Q: What does RPBE + transition-state theory with r2SCAN vibrations give for zirconium monosilicide (ZrSi) (No. 63) (0.2 at.% excess Si) (remark: the same calculation in r2SCAN missed its lab check on diffusion in compounds; a lower path may exist)?
A: The Arrhenius activation energy of the c-axis mass-transport diffusion coefficient of complete formula units (not a tracer coefficient) at 300 °C is 4.03 eV, the log10 Dc of whole formula units (Dc in cm²/s, net transport along c, not tracer) at 100 °C is -54.9, the log10 Dc of whole formula units (Dc in cm²/s, net transport along c, not tracer) at 300 °C is -36.6 and the log10 Dc of whole formula units (Dc in cm²/s, net transport along c, not tracer) at 400 °C is -31.3.

Task: estimate the ωB97M-V//r2SCAN+rVV10 result for the reaction HfCl4 → HfCl3* + Cl* at a full inhibitor layer of butylamine (bound by BuNH2 + OH* → C4H10N* + H2O; 4.2 per nm²), less one molecule per cell, on non-crystalline HfO2 with 6.7 surface OH groups per square nanometer (1.19 nm² cell) (remark: not checked against measurements; one patch of a glass that a learned potential made).
Answer: reaction energy from the separated reactants to the adsorbed products -2.02 eV

Task: estimate the detailed balance with unit sticking on r2SCAN+rVV10//rev-vdW-DF2 result for Ti(N(CH3)2)2Cl2 adsorbed on Al-terminated Al3Ti(110) (remark: the same calculation in rev-vdW-DF2 missed its lab check on binding energies).
Answer: log10 k_des(200 °C) in s⁻¹ -1.9, log10 k_des(300 °C) in s⁻¹ 2.2 and log10 k_des(400 °C) in s⁻¹ 5.0

Task: estimate the ωB97M(2)//PBE0-D3(BJ) result for the gas-phase reaction ZnMe(hfac) → ZnMe + hfac (hfac: hexafluoroacetylacetonato) (remark: not checked against measurements).
Answer: bond dissociation enthalpy (BDE) at 298 K 440.1 kJ/mol

Q: What does HSE06 on r2SCAN geometries give for an O atom (bonded to 1 In, 1 Ga and 2 Zn; 3.90 Å from the defect) at an O vacancy holding one H (charge -1; as H on metal; the missing O was bonded to 3 Ga; nearest metals Ga at 1.9 Å, Ga at 2.4 Å, Ga at 2.5 Å, Ga at 2.7 Å and Zn at 3.4 Å) in a-InGaZnO4 obtained at a quenching rate of 3 K ps⁻¹ (remark: such values missed their lab check; a learned potential made the glass; it may ionize in a larger cell; metals trap two of the electrons, and in HSE06 such forms are almost never as stable as charge +1)?
A: The ¹⁷O quadrupole coupling constant (C_Q) is -2.47 MHz.

Task: estimate the B3LYP-D4/C-PCM result for Ge–Si bond oxidation in GeH(OH)2-SiH3 (SiGe model cluster) by aqueous HO2⁻ (3 further explicit waters, etchant at 1 mol/L, multistep oxidation) (remark: this method missed its lab check; ωB97M-V's barriers for Ge and SiGe are far above those from measured etch rates).
Answer: Gibbs free energy increase at 25 °C between the two points that define the ωB97M-V barrier 18.5 kJ/mol

Q: What does rev-vdW-DF2 give for CH2C(C)CHO adsorbed on Ru(10-15)?
A: The q_ads (Bader) is -1.00 e, the ΔΦ (after minus before adsorption) at one adsorbate per 1.35 nm² is 0.06 eV and the highest harmonic vibrational frequency of the adsorbate is 3065 cm^-1.

Q: What does rev-vdW-DF2//r2SCAN+rVV10 give for tricarbonyl(trimethylenemethane)ruthenium adsorbed on a full inhibitor layer of ethanol (bound by EtOH + OH* → C2H5O* + H2O; 5.6 per nm²) on OH-covered Cu2O(100) (5.6 bridging OH per nm²), a model for native Cu oxide (1.43 nm² cell) (remark: not checked against measurements)?
A: The molecular E_ads, negative for exothermic adsorption is -0.34 eV.

Task: estimate the rev-vdW-DF2 result for the surface reaction H2_ads + O_ads → OH_ads + H_ads on Mo(321) (remark: not checked against measurements).
Answer: ΔE of reaction with adsorbates at infinite separation -0.31 eV

Q: What does r2SCAN+rVV10//rev-vdW-DF2 give for the CoSi2(111) surface reaction HCHO* → CH2* + O* (Si-terminated slab, 16.1 at./nm² of preadsorbed Si) (1.12 nm² cell) (remark: the same calculation in rev-vdW-DF2 missed its lab check on clean surfaces' barriers)?
A: The ETS − EIS, with the adsorbed reactant as initial state is 1.28 eV, the reverse reaction barrier with respect to separately adsorbed products is 1.05 eV, the ETS relative to the gas-phase reactant is -0.49 eV and the ETS(covered) − ETS(clean), both relative to the gas phase is 0.46 eV.

Q: What does DD-RSH-CAM give for As on O's site in ferroelectric LiTaO3 (R3c) (remark: this method missed its lab check)?
A: The trap level Et − Ev (+1/+3) is 4.74 eV, the trap depth Ec − Et (+1/+3) is 1.88 eV, the trap level Et − Ev (-1/+1) is 4.83 eV and the trap depth Ec − Et (-1/+1) is 1.79 eV.

Q: What does ωB97M-V//PBE0-D3(BJ) give for the gas-phase reaction Zn(C2H5)I → ZnHI + C2H4 (remark: not checked against measurements)?
A: The ΔH_298K of reaction is 104.6 kJ/mol.

Q: What does r2SCAN+rVV10 give for a shorted FeCAP made of (111)-oriented Pca21 Hf0.5Zr0.5O2 and Ru(0001) electrodes (10 cation planes thick, ordered alloy, hcp Ru strained to fit the film, abrupt single-domain model, polarization counted from cubic fluorite, planes counted from the interface that the polarization points away from) (remark: not checked against measurements)?
A: The layer-averaged cation Bader charge (cation layer 1) is 2.57 e, the layer-averaged cation Bader charge (cation layer 2) is 2.67 e, the layer-averaged cation Bader charge (cation layer 3) is 2.67 e, the layer-averaged cation Bader charge (cation layer 4) is 2.67 e, the layer-averaged cation Bader charge (cation layer 5) is 2.67 e and the layer-averaged cation Bader charge (cation layer 6) is 2.67 e.

Task: estimate the r2SCAN-D4//ωB97X-D3(BJ) result for the gas-phase dissociation TiCp2Cl → TiCp2 + Cl (remark: not checked against measurements).
Answer: BDE(0 K) 4.45 eV

Task: estimate the transition-state theory on ωB97M-V//r2SCAN+rVV10 result for the reaction O-AlMe2* + H → O-AlMe(CH2)* + H2 (hydrogen abstraction by a radical; following O-H* + AlMe3 → O-AlMe2* + CH4; the grafted Al is bonded to one O and one OH of the surface) on hydroxylated (101) surface of α-cristobalite SiO2, 4.9 OH nm⁻², all single silanols (1.63 nm² cell) (remark: not checked against measurements).
Answer: decadic logarithm of the rate per available site in 1/s, from the gas phase over the barrier, at 1 Torr and 100 °C 0.7, decadic logarithm of the rate per available site in 1/s, from the gas phase over the barrier, at 1 Torr and 200 °C 1.6, decadic logarithm of the rate per available site in 1/s, from the gas phase over the barrier, at 1 Torr and 300 °C 2.3 and decadic logarithm of the rate per available site in 1/s, from the gas phase over the barrier, at 1 Torr and 400 °C 2.7

Q: What does r2SCAN+rVV10 give for adsorbed HBr on fluorinated bixbyite-phase Y2O3(111) with a bridging F density of 3.1 nm⁻² (coverage 0.52 per nm², intact) (remark: at best metastable, as a reacted form is lower in r2SCAN+rVV10)?
A: The surface deformation energy is 0.02 eV, the E(adsorbate in adsorbed geometry) − E(relaxed free adsorbate) is 0.00 eV, the interaction energy between the deformed adsorbate and the deformed surface is -0.48 eV, the nonlocal vdW term of the adsorption energy is -0.16 eV, the ΔZPE of adsorption is 0.03 eV and the highest harmonic wavenumber of the adsorbate is 2564 cm^-1.

Task: estimate the PBE0-D3(BJ)//ωB97X-D3(BJ) result for the gas-phase dissociative ionization e⁻ + Hf(vinyl)4 → Hf(vinyl)3 + C2H3⁺ + 2 e⁻ (remark: not checked against measurements).
Answer: Eth (thermochemical, 0 K) 12.27 eV

Task: estimate the DD-RSH-CAM result for a Zn(Ta) center in anosovite-type tritantalum pentanitride (on the 8f site with 6 N neighbours at a mean 2.09 Å).
Answer: trap level Et − Ev (0/+1) 1.23 eV and donor ionization energy (0/+1) 1.07 eV

Q: What does r²SCAN give for the (10-10) surface of aluminium nitride (AlN) (No. 186) (wurtzite structure, 18.8 Å slab, relaxed in the 1×1 cell, cut between atomic planes 1.79 Å apart, with Al and N outermost on both sides, for the outermost N atom)?
A: The outward displacement from the ideal bulk position is -0.05 Å, the lateral atomic relaxation from the bulk-truncated position is 0.48 Å, the Bader charge is -2.34 e and the closest N-Al contact is 1.748 Å.

Task: estimate the r2SCAN+rVV10 result for Sn-doped polar orthorhombic (Pca2_1) HfO2 with Sn on 6.25% of the cation sites and uncompensated vacancies on 1.56% of the O sites (stress-free, one quasi-random Hf30Sn2O63 cell).
Answer: mean Bader net atomic charge on tin 2.03 e, mean Bader net atomic charge on hafnium 2.73 e and mean Bader net atomic charge on oxygen -1.36 e

Task: estimate the r²SCAN result for an extra Ir atom in amorphous Ti37Al27C36 (relaxed from the largest voids, mean over sites) (remark: a learned potential made the glass).
Answer: on-site magnetic moment of iridium in its relaxed configuration 0.0 μ_B and dNN of Ir at its relaxed site 2.16 Å

Task: estimate the r²SCAN result for In at the Σ17 (410)[001] symmetric tilt grain boundary in fcc Cu (substituting for Cu 2.7 Å from the boundary plane, one solute atom per 0.79 nm²) (remark: this method missed its lab check).
Answer: energy change on moving the solute from a substitutional site in bulk Cu to the segregation site -0.18 eV

Q: What does PBEsol on rescaled r2SCAN geometries give for one oxygen atom captured by a single vacancy in palladium (Pd) (No. 225) (O next to 3 Pd) (remark: not checked against measurements; run without spin, though r2SCAN would give the crystal moments)?
A: The Eb of interstitial O to the vacancy (no ZPE, Eb > 0 for attraction) is 1.06 eV and the trapping energy of interstitial oxygen at the vacancy (positive if trapping is favourable, including r2SCAN zero-point energy) is 1.08 eV.

Task: estimate the scalar-relativistic Hartree-Fock result for an isolated neutral Ti–Cd atom pair (lowest electronic state found, relative to the separate atoms) (remark: not checked against measurements).
Answer: interatomic potential energy U(r) at r = 2.2 Å 2.851 eV, interatomic potential energy U(r) at r = 2.4 Å 1.734 eV and interatomic potential energy U(r) at r = 2.6 Å 1.160 eV

Q: What does HSE06-D3//r2SCAN+rVV10 give for NH3 on H-terminated Si(110), all top-layer Si dangling bonds capped by H (coverage 0.80 per nm², intact) (remark: not checked against measurements)?
A: The energy of adsorption, negative when adsorption is favorable is -0.16 eV.

Task: estimate the rev-vdW-DF2 result for Si-terminated IrSi(011) slab (axes b < a < c) carrying adsorbed O2 (remark: this method missed its lab check; some starts fell apart, so it may be short-lived).
Answer: Ead (negative = bound) -2.23 eV and formation energy ΔEf with respect to gaseous H2O and H2 2.62 eV

Q: What does r2SCAN+rVV10//rev-vdW-DF2 give for the reaction Ir(EtCp)(chd)* → Ir(chd)* + (EtCp)* on Ir(211) (chd: 1,3-cyclohexadiene) (remark: the same calculation in rev-vdW-DF2 missed its lab check)?
A: The ETS − EIS, with the adsorbed reactant as initial state is 0.11 eV and the ETS relative to the gas-phase reactant is -5.58 eV.

Q: What does HSE06//r2SCAN+rVV10 give for the reaction HCl(g) → HCl(surface, split or whole) on pristine GaN(10-10) after adsorption of 9.1 HCl/nm² (0.99 nm² cell) (remark: not checked against measurements; a rebuilt layer, which a real surface needn't reach)?
A: The ΔEr averaged over coverage from 0 to this value is -1.99 eV and the average reaction energy from 6.1 per nm² to this coverage is -0.44 eV.

Task: estimate the B2GP-PLYP-D3(BJ)//ωB97X-D3(BJ) result for the gas-phase dissociative ionization e⁻ + SnMe3(NEt2) → SnMe3⁺ + NEt2 + 2 e⁻ (remark: not checked against measurements).
Answer: Eth (thermochemical, 0 K) 9.04 eV

Task: estimate the r2SCAN+rVV10 result for the N_O point defect in Pca21-HfO2, located at the 90° domain wall (head-to-tail configuration, wall plane (011)) (a twin that exchanges b and c, by the operation (a,c,b), charge -1, defect at (0.25, 0.75, 0.75) of the non-polar parent's cell, 3-fold O site, one defect per 74 Å² of wall).
Answer: shortest N bond length at the most stable site at the domain wall 2.03 Å, N Bader charge at the energetically favoured wall site -1.75 e, shortest nitrogen bond in the energetically preferred domain 2.00 Å and q_Bader(N) in the preferred domain -1.70 e

Q: What does r2SCAN-D4//ωB97X-D3(BJ) give for the gas-phase dissociative electron attachment e⁻ + PbF4 → PbF3 + F⁻ (remark: not checked against measurements)?
A: The Eth (thermochemical, 0 K) is -0.34 eV.

Q: What does r2SCAN ΔSCF on HSE06 geometries give for a Si atom (bonded to 4 O at 1.57 to 1.74 Å; 2.4 Å from the defect's centre; 2.2 Å into the amorphous SiO2 from the interface) at interstitial H (charge +1; 3.0 Å into the amorphous SiO2 from the interface) in a stack of SiO2 on Si0.75Ge0.25(110) biaxially strained to the Si lattice constant (remark: atoms' shifts narrowly missed their lab check; one small model of the interface; the frozen core made Si's shifts 12% too large in test molecules; includes this model's interface dipole)?
A: The ΔBE(Si 2p) vs. the interior average of defect-free Si0.75Ge0.25 is 4.88 eV.